Simulation summary

the aqueous equilibrium [Ge(H2O)4]²⁺ + C4H4O6²⁻ ⇌ [Ge(C4H4O6)(H2O)] + 3 H2O, ligand, in any protonation state: L-tartrate; PBE0-D3(BJ)/SMD//B3LYP-D4 with 12 explicit outer waters (remark: the same calculation in ωB97M-V/SMD missed its lab check; the method's mean absolute error on like measurements is 3.3 log units); log stability constant (log₁₀ K) at 25 °C 14.3